Simulation summary

Q: What does DFT-r2SCAN give for orthorhombic SnPd3Ca (Cmcm)?
A: The ΔH_f is -0.61 eV/atom.